First-principles data

gaseous PtI4 was studied in PBE0-D3(BJ) (remark: a species has a lower, rearranged form), where its minimum Pt-I distance from the central atom to a ligand equals 2.517 Å, its longest Pt–I distance from central atom to ligand equals 2.591 Å, its IAO partial charge of the central Pt atom equals 0.38 e and its net Bader charge on the Pt center equals 0.10 e.